Calculated properties

AuMoZr₂ in Fm3̄m, on the lattice of Ti2MoAu | r2SCAN+SOC | density of states within about 0.2 eV of the Fermi level 0.664 states/eV per atom | mean Fermi velocity 4.443 10⁵ m/s
VWCSi in Pmm2 | PET-MAD-S 1.6 (machine-learned potential) | shear modulus (Hill average) 110.9 GPa | Young's modulus (Hill average) 284.9 GPa | Poisson's ratio (Hill average) 0.284 | longitudinal speed of sound in a polycrystal 6.348 km/s | transverse speed of sound in a polycrystal 3.487 km/s | elastic Debye temperature 498.6 K
Mo₃V₂ in R3̄m | HSE06 | theoretical band gap 0.00 eV
PtPdH₆ in R3̄, +1.6% biaxial strain in the (10-10) plane | PBEsol (remark: without LO-TO splitting) | highest zone-center phonon 1986 cm-1
ScAg₂BO₄ in I4̄, +3.6% shear strain between [100] and [001] | PBEsol | lowest optical phonon at the zone centre (negative if imaginary) 58.43 cm⁻¹ | mean electronic relative permittivity 5.253 | long-wavelength refractive index (mean over directions) 2.292
ordered FeSn₀.₅Ge₀.₅ in P4/mmm | LDA | theoretical band gap 0.00 eV
TiPtCuZn in I-4m2 | r2SCAN | volume 14.1 Å³/atom
CuScO₂ in C2/m | mBJ | onset of strong absorption (10 per μm) 2.560 eV | reflectance at 589 nm 19.05 % | refractive index at 589 nm 2.549 | extinction coefficient at 589 nm 0.001 | refractive index at 193 nm 2.208 | extinction coefficient at 193 nm 0.764